DFT results

PBE0-D3(BJ)//ωB97X-D3(BJ) gives the gas-phase dissociative ionization e⁻ + Al(C5Me5)Me2 → AlMe2 + C5Me5⁺ + 2 e⁻ (remark: not checked against measurements) a 0 K thermochemical threshold energy of 9.84 eV.
PBE0-D3(BJ)//ωB97X-D3(BJ) gives the gas-phase DI process e⁻ + Rh(PF₃)₂ → 2e⁻ + Rh(PF₃)⁺ + PF₃ (remark: not checked against measurements) a 0 K thermochemical threshold energy of 9.30 eV.
PBE0-D3(BJ)//ωB97X-D3(BJ) predicts that the gas-phase dissociative electron attachment e⁻ + HfBr4 → HfBr3 + Br⁻ (remark: not checked against measurements) has a 0 K thermochemical threshold energy of 1.25 eV.
ωB97M-V//ωB97X-D3(BJ) gives the gas-phase ion-pair formation e⁻ + AlH2(NHtBu) → AlH(NHtBu)⁺ + H⁻ + e⁻ (remark: not checked against measurements) a 0 K thermochemical threshold energy of 8.99 eV.
ωB97M-V//ωB97X-D3(BJ) gives the gas-phase ion-pair formation e⁻ + tBuCOOH → (CH3)3CCO⁺ + OH⁻ + e⁻ (parent molecule: pivalic acid) (remark: not checked against measurements) a 0 K thermochemical threshold energy of 9.33 eV.
B2GP-PLYP-D3(BJ)//ωB97X-D3(BJ) gives the electron-induced dipolar dissociation of gaseous GaH(AsH₃) into H⁻ and Ga(AsH₃)⁺ (remark: not checked against measurements) a 0 K thermochemical threshold energy of 7.57 eV.
PBE0-D3(BJ)//ωB97X-D3(BJ) predicts that the gas-phase dissociative electron attachment e⁻ + BCl2(OSiMe3) → BCl2 + OSiMe3⁻ (remark: not checked against measurements) has a 0 K thermochemical threshold energy of 3.56 eV.
ωB97M-V//ωB97X-D3(BJ) gives electron-impact dissociative attachment of GeHBr₂ gas forming GeBr₂ and H⁻ (remark: not checked against measurements) a 0 K thermochemical threshold energy of 0.55 eV.
PBE0-D3(BJ)//ωB97X-D3(BJ) predicts that the gas-phase electron-impact dissociative ionization WSCl₄ + e⁻ → S⁺ + WCl₄ + 2e⁻ (remark: not checked against measurements) has a 0 K thermochemical threshold energy of 14.40 eV.
B2GP-PLYP-D3(BJ)//ωB97X-D3(BJ) gives the gas-phase reaction e + GeH₂(OH) → GeH₂⁺ + OH + 2e (dissociative ionization, cation as a weakly bound fragment complex) (remark: not checked against measurements) a 0 K thermochemical threshold energy of 11.93 eV.
r²SCAN-D4//ωB97X-D3(BJ) gives the gas-phase dissociative electron attachment e⁻ + SnMe3(NSi2H6) → SnMe3⁻ + NSi2H6 (remark: not checked against measurements) a 0 K thermochemical threshold energy of 1.96 eV.
ωB97M-V//ωB97X-D3(BJ) gives the reaction GeH₃(NCO)(g) + e⁻ → GeH₃⁻(g) + NCO(g) (remark: not checked against measurements) a 0 K thermochemical threshold energy of 2.50 eV.
CCSD(T)//ωB97X-D3(BJ) gives the gas-phase dissociative ionization e⁻ + SbH2Et → SbH2 + C2H5⁺ + 2 e⁻ (remark: not checked against measurements) a 0 K thermochemical threshold energy of 10.33 eV.
B2GP-PLYP-D3(BJ)//ωB97X-D3(BJ) gives the gas-phase dissociative ionization e⁻ + Zn(NEt2) → Zn + NEt2⁺ (rearranged) + 2 e⁻ (remark: not checked against measurements) a 0 K thermochemical threshold energy of 5.56 eV.
B2GP-PLYP-D3(BJ)//ωB97X-D3(BJ) predicts that electron-impact dissociative attachment of TaH₂F₃ gas forming TaHF₃ and H⁻ (remark: not checked against measurements) has a 0 K thermochemical threshold energy of 2.27 eV.
r²SCAN-D4//ωB97X-D3(BJ) gives the gas-phase dissociative electron attachment e⁻ + ZrCl3(Me-amd) → ZrCl3 + Me-amd⁻ (Me-amd: N,N'-dimethylacetamidinato) (remark: not checked against measurements) a 0 K thermochemical threshold energy of 2.97 eV.
r²SCAN-D4//ωB97X-D3(BJ) predicts that the gas-phase electron-impact dissociative ionization BClBr + e⁻ → Br⁺ + BCl + 2e⁻ (remark: not checked against measurements) has a 0 K thermochemical threshold energy of 14.97 eV.
CCSD(T)//ωB97X-D3(BJ) gives dissociative electron ionisation of an isolated HCS molecule into CH⁺, atomic sulfur and 2 outgoing electrons (remark: not checked against measurements) a 0 K thermochemical threshold energy of 16.52 eV.
r²SCAN-D4//ωB97X-D3(BJ) gives the gas-phase dissociative electron attachment e⁻ + InMe3(thf) → InMe2(thf)⁻ (as loosely held pieces) + CH3 (thf: tetrahydrofuran) (remark: not checked against measurements) a 0 K thermochemical threshold energy of 1.57 eV.
r²SCAN-D4//ωB97X-D3(BJ) gives the gas-phase dissociative electron attachment e⁻ + SnMe2(OH)2 → SnMe2(OH) + OH⁻ (remark: not checked against measurements) a 0 K thermochemical threshold energy of 2.27 eV.
r²SCAN-D4//ωB97X-D3(BJ) predicts that the gas-phase dissociative ionization e⁻ + ZnMe(NMe2) → Zn(NMe2) + CH3⁺ + 2 e⁻ (remark: not checked against measurements) has a 0 K thermochemical threshold energy of 13.16 eV.
CCSD(T)//ωB97X-D3(BJ) predicts that the Br-loss channel forming IrCl⁻ in DEA to gaseous IrClBr (remark: not checked against measurements; a ground state's spin is unsure) has a 0 K thermochemical threshold energy of 1.46 eV.
PBE0-D3(BJ)//ωB97X-D3(BJ) gives the gas-phase dissociative electron attachment e⁻ + Cu(acac)(CNMe) → Cu(acac) + CNMe⁻ (as loosely held pieces) (CNMe: methyl isocyanide, acac: acetylacetonato) (remark: not checked against measurements) a 0 K thermochemical threshold energy of 2.18 eV.
PBE0-D3(BJ)//ωB97X-D3(BJ) predicts that the gas-phase dissociative ionization e⁻ + ZnEt2(OH2) → ZnEt2 + H2O⁺ + 2 e⁻ (remark: not checked against measurements) has a 0 K thermochemical threshold energy of 12.60 eV.
B2GP-PLYP-D3(BJ)//ωB97X-D3(BJ) gives the reaction NbO₂(OH)(g) + e⁻ → NbO₂⁻(g) + OH(g) (remark: not checked against measurements) a 0 K thermochemical threshold energy of 3.30 eV.
PBE0-D3(BJ)//ωB97X-D3(BJ) gives the gas-phase dissociative electron attachment e⁻ + Mo(NtBu)(OH)2 → Mo(OH)2 + NtBu⁻ (remark: not checked against measurements; a ground state's spin is unsure) a 0 K thermochemical threshold energy of 4.32 eV.
B2GP-PLYP-D3(BJ)//ωB97X-D3(BJ) predicts that the gas-phase dissociative ionization e⁻ + TiCl2(OH)2 → TiCl2(OH)⁺ + OH + 2 e⁻ (remark: not checked against measurements) has a 0 K thermochemical threshold energy of 12.83 eV.
PBE0-D3(BJ)//ωB97X-D3(BJ) predicts that the gas-phase DI process e⁻ + Ga(NCO)₂ → 2e⁻ + Ga(NCO)⁺ + NCO (remark: not checked against measurements) has a 0 K thermochemical threshold energy of 11.82 eV.
B2GP-PLYP-D3(BJ)//ωB97X-D3(BJ) predicts that the gas-phase ion-pair formation e⁻ + Mo(NtBu)(NMe2) → Mo(NtBu)⁺ + NMe2⁻ + e⁻ (remark: not checked against measurements; spin-contaminated) has a 0 K thermochemical threshold energy of 9.21 eV.
r²SCAN-D4//ωB97X-D3(BJ) gives the gas-phase ion-pair formation e⁻ + AsH2(NHtBu) → AsH2⁻ + NHtBu⁺ (rearranged) + e⁻ (remark: not checked against measurements) a 0 K thermochemical threshold energy of 6.16 eV.
B2GP-PLYP-D3(BJ)//ωB97X-D3(BJ) gives the electron-induced dipolar dissociation of gaseous TaCl₅(NH₃) into Cl⁻ and TaCl₄(NH₃)⁺ (remark: not checked against measurements) a 0 K thermochemical threshold energy of 6.92 eV.
PBE0-D3(BJ)//ωB97X-D3(BJ) predicts that electron-impact dissociative attachment of CHF₂Br gas forming CHF₂ and Br⁻ (remark: not checked against measurements) has a 0 K thermochemical threshold energy of -0.35 eV.